An ordered monolayer of the carboxylic acid C12H24O2 (R-COOH → RCOO* + H*, R = undecyl, H* on a surface anion) on bare SnO₂(110) in the rutile structure (3.11 molecules per nm², 2 per cell) was studied in optB88-vdW on rev-vdW-DF2 geometries (remark: not checked against measurements; sensitive to the slab's thickness), where its reaction energy per molecule relative to the uncoated surface and gas-phase molecules (negative = favorable) equals -3.57 eV.
Auᵢ in orthorhombic Sb₂S₃ was studied in hybrid DFT (HSE06) (remark: a lower state may be missing; this method missed its lab check), where its lowest thermodynamically stable charge state equals -1 e.
Within r²SCAN+rVV10, vanadium (V, which isn't a vacancy) on Ga's site in zinc-blende GaSb (F-43m) is found to have a no. of unpaired e⁻ (charge 0) of 2, a no. of unpaired e⁻ (charge -1) of 3, a local magnetic moment on the V atom in charge state 0, within its PAW sphere of 2.14 μ_B and a local magnetic moment on the V atom in charge state -1, within its PAW sphere of 2.42 μ_B.
Within r²SCAN+rVV10, an isolated Hf adatom on clean β-Mo₂N(001) (remark: this method missed its lab check on metal adatoms; the slab's magnetism may be an artefact) is found to have an adsorption energy relative to the free atom (negative = bound) of -5.786 eV.
Within RPBE//r²SCAN+rVV10, the etch step *TiF + *O + HF(g) + H2O(g) → *TiF-F + *O-H + H2O(g) (HF splitting its H-F bond over TiF and O, with H2O as the proton's relay) on fluorinated rutile TiO2(110), with 5.2 terminal F and 5.2 bridging F per nm² (1.15 nm² cell) (remark: not checked against measurements; a higher saddle may lie on the way; sensitive to the slab's thickness; the product is barely a minimum; the saddle covers only a later part of the step; the saddle covers only part of the step; the surface is metastable, as it has a lower form) is found to have a barrier for the reverse step, starting from the adsorbed products of 0.08 eV.
A Ga atom (bonded to 4 O; to 5 O without the defect; 2.17 Å from the defect) at an O vacancy (charge +2; the missing O was bonded to 2 In and 1 Ga; nearest metals Ga at 2.2 Å, In at 2.3 Å, In at 2.4 Å, Zn at 3.0 Å and In at 3.0 Å) in amorphous In-Ga-Zn-O (In:Ga:Zn = 4:1:1) was studied in LAK on r²SCAN geometries (remark: such values missed their lab check; a learned potential made the glass; includes a lasting rearrangement of the glass), where its ⁷¹Ga quadrupole coupling C_Q (eQV_zz/h) equals -12.0 MHz.
The (Li_Al–Ti_Al) defect complex in Al1 N1 (charge +1, spin 1, about C1 symmetry, nucleus: Ti with 4 N at 1.84 to 1.94 Å, part of the defect, 5.0 Å from the atom with the most spin) was studied in PBEsol on HSE06 geometries (remark: transition-metal guests' couplings missed their lab check; the ground state is unsure), where its isotropic HFCC of titanium-47 equals -0.36 MHz and its dipolar hyperfine constant T for ⁴⁷Ti (A∥ = a_iso + 2T) equals 0.08 MHz.
The recoil ejection of H2O from the surface of amorphous HfO2 with 6.7 OH per nm², then modified (added HF: 6.7 per nm²) (kick along the outward normal to the group H2O as a whole, which has no covalent bonds to the surface and whose H is outermost, 1.19 nm² cell at 0 K, one trajectory after a recoil of 1.017 eV) was studied in r²SCAN molecular dynamics (remark: may be off, as the trajectory didn't conserve energy well; a learned potential made the glass), where its sphere-integrated magnetic moment on the H₂O fragment after 16.3 fs equals 0.00 μ_B, its sphere-integrated magnetic moment on the H₂O fragment after 34.3 fs equals 0.00 μ_B, its sphere-integrated magnetic moment on the H₂O fragment after 56.8 fs equals 0.00 μ_B, its sphere-integrated magnetic moment on the H₂O fragment after 82.3 fs equals 0.00 μ_B and its sphere-integrated magnetic moment on the H₂O fragment after 112.3 fs equals 0.00 μ_B.
the transition state for H diffusion into Mo(111) (1.9 H atoms/nm², between its most stable site up to 2.15 Å deep and that 2.15 to 4.3 Å deep) was studied in rev-vdW-DF2, where its vibrational wavenumber of H in the frozen host (lower of two modes normal to the path) equals 1272 cm^-1 and its H vib. freq. (fixed host, higher of 2 modes ⊥ to path) equals 2030 cm^-1.
Within r²SCAN on HSE06 geometries, the (Al_Si–N_O) defect complex in hafnon (HfSiO₄) (charge +1, spin 1/2, about C1 symmetry, nucleus: Al with 3 O at 1.69 to 1.71 Å and 1 N at 1.94 Å, part of the defect, 1.94 Å from the atom with the most spin) (remark: this charge is never the stable one) is found to have a ²⁷Al nuclear quadrupole coupling constant (NQCC) of 12.8 MHz and a Voronoi atomic spin population ρ of -0.001 electrons.
Within TASK on r²SCAN geometries, cubic BN (F-43m) with Zn on 1.56% of the B sites (1.3×10²¹ cm⁻³) (periodic array of neutral dopants, at the undoped r2SCAN lattice, no spin-orbit coupling) (remark: not checked against measurements; its carriers are neither clearly free nor bound; the valence band edge is ill-defined) is found to have a calculated mean energy of the minority-spin in-gap impurity band above the valence band maximum of 0.29 eV, a calculated bottom of the dopant-induced minority-spin band in the bandgap, referenced to the top of the valence band of 0.17 eV, a calculated energy above E_v of the top of the minority-spin impurity band in the band gap of 0.43 eV, an electron filling of the in-gap impurity band (minority spin) of 52 %, a percentage zinc character of the dopant-induced in-gap band in the minority spin channel of 17 % and a contribution of the atoms neighboring Zn to the minority-spin in-gap impurity band of 36 %.
Within r²SCAN+rVV10, a shorted capacitor of polar (Pca21) HfO2 (001) between W(110) electrodes (8 cation planes thick, bcc W strained to fit the film, abrupt single-domain model, polarization counted from cubic fluorite, with 1/2 H added for each outermost cation at its top interface, polarized toward the top interface) (remark: not checked against measurements; includes any change in the interface's reconstruction) is found to have a hydrogenation energy of the interface relative to the stoichiometric one, referenced to H₂ at 0 K, uncorrected of -0.71 eV per H added.